First-principles data

Formula & Space group & Case & Functional & Result \\
\hline
rhombohedral germanium carbide (GeC) & #166 & -1.2% uniaxial strain along [0001] & GGA-PBEsol & harmonic average of the effective mass of holes over crystal directions 0.308 m₀; G$_H$ 135.7 GPa; VRH-averaged elastic modulus E 322.3 GPa; elastic modulus C$_{11}$ 387.3 GPa; elastic modulus C$_{12}$ 71.76 GPa \\
rhombohedral AgNCO & #160 & on the lattice of NaNCO & GGA-PBE & harmonic average of the effective mass of holes over crystal directions 1.215 m₀ \\